Simulation summary

Within PET-MAD, the (0 0 1) surface plane of ThCr2Si2-type BaRh<sub>2</sub>As<sub>2</sub> is found to have a transition-state energy for splitting N2 by a learned potential, which relaxed the structures of 3.75 eV, an adsorption energy of whole N2 by a learned potential, which relaxed the structures of -0.37 eV and an energy of N2's fragments side by side by a learned potential, which relaxed the structures of 2.05 eV. Within r²SCAN+rVV10, AuIn in Cmcm, no. 63 is found to have a formation energy of -0.3 eV per atom. In experiments on AuIn (phase not stated), the formation enthalpy is -10.8 kcal/mol (298.15 K). Within DFT-r2SCAN, DyCuSi in P6<sub>3</sub>/mmc, no. 194 is found to have a density of 7.63 g/cm³, an energy above competing phases of -67 meV/atom and a states at Fermi level of 0.38 per eV per atom. The (0001) surface plane of Ba<sub>2</sub>La<sub>2</sub>Ac<sub>2</sub>Rh<sub>11</sub> in P-3m1, no. 164 was studied in DFT-PBE, where its work function equals 1.7 eV. Within r²SCAN+rVV10, the (10-10) surface of Ba3ScPo2Se3 in P63/mcm is found to have a work function of 2.2 eV. Within r²SCAN+rVV10, monoclinic AlNbO4 in C2/m is found to have a density of 4.35 g/cm³, an energy above competing phases of 6 meV/atom and a cohesive energy of 6.78 eV/atom. Within r²SCAN+rVV10, PdTe3 in R-3m is found to have a calculated band gap of 0.0 eV. The (1 1 -1) surface plane of SnGeO<sub>4</sub> in P2<sub>1</sub>/c, no. 14 was studied in band alignment in G0W0 (on r²SCAN's bands), where its ionisation energy by G0W0 equals 9.24 eV and its electron affinity by G0W0 at the most stable face equals 5.60 eV. AgBe2InTe4 in No. 82 was studied in DFT-r2SCAN, where its density equals 5.64 g/cm³, its energy above competing phases equals 27 meV/atom and its cohesive energy equals 3.14 eV/atom. Within RPBE, the (001) surface of LaNi2P2 in I4/mmm is found to have a barrier to splitting gaseous N2 in RPBE of 1.82 eV, a barrier to splitting adsorbed N2 in RPBE of 2.32 eV, a transition-state energy for splitting N2 in RPBE of 1.82 eV, an adsorption energy of whole N2 in RPBE of -0.50 eV and an energy of N2's fragments side by side in RPBE of -0.88 eV. The (0 0 1) surface plane of CdI in P2<sub>1</sub>/m, no. 11 was studied in r²SCAN+D4, where its ionization energy equals 5.6 eV. Within PBE0 with 20% exact exchange, NaBiO<sub>3</sub> in Cmcm, no. 63 (share: 20) is found to have a band gap by PBE0 with 20% exact exchange of 2.12 eV. In experiments on NaBiO3 (R-3), the band gap is 2.53 eV. Y2GaBr in P-3m1 was studied in DFT-r2SCAN (remark: the magnetic order is undecided), where its largest atomic moment equals 0.18 μB, its magnetisation equals 0.06 T, its size of the spin polarisation at Fermi level equals 6 % and its lead of parallel spins over the best other order equals 1.7 meV per magnetic atom. RbGaMo<sub>2</sub>O<sub>8</sub> in P-3m1, no. 164 was studied in DFT-r2SCAN, where its electronic permittivity by r2SCAN equals 2.97. Within DFT-PBE, KIr<sub>2</sub>P<sub>2</sub> in I4/mmm, no. 139 is found to have a density of 7.78 g/cm³, an energy above competing phases of -189 meV/atom, a cohesive energy of 5.15 eV/atom and a states at Fermi level of 0.24 per eV per atom. Within DFT-PBE, the (1 1 0) surface plane of antifluorite Rh<sub>2</sub>P is found to have a surface energy of 1.7 J/m². Ta<sub>3</sub>Ni<sub>4</sub>Sn<sub>4</sub> in I-42m, no. 121 was studied in DFT-r2SCAN, where its density equals 10.00 g/cm³, its energy above competing phases equals 59 meV/atom, its cohesive energy equals 5.23 eV/atom and its states at Fermi level equals 0.59 per eV per atom. Zr<sub>3</sub>Al<sub>3</sub>Si<sub>4</sub> in Cmmm, no. 65 was studied in DFT-r2SCAN, where its volume equals 17 Å³ per atom. CsNbF<sub>6</sub> in R-3, no. 148 was studied in DD-r²SCANH with spin-orbit coupling, where its calculated band gap equals 10.9 eV. ScOF in Fdd2, no. 43 was studied in DFT-r2SCAN, where its calculated band gap equals 5.2 eV. Within DFT-r2SCAN, BaPd<sub>2</sub>Ge<sub>2</sub> in I4/mmm, no. 139 is found to have a density of 7.38 g/cm³, a cohesive energy of 4.29 eV/atom and a states at Fermi level of 0.547 per eV per atom. LuYV<sub>2</sub>O<sub>8</sub> in I-4m2, no. 119 was studied in DFT-r2SCAN, where its formation energy equals -3.3 eV per atom. HfO2: polar orthorhombic HfO2 with 1 Al and 3 H added, and 1 Hf removed, structure be2026 was studied in PBEsol, where its energy from the start equals -0.89 eV. Mo<sub>4</sub>Sn in P4/nmm, no. 129 was studied in DFT-r2SCAN, where its density equals 9.50 g/cm³, its cohesive energy equals 5.04 eV/atom and its states at Fermi level equals 0.595 per eV per atom.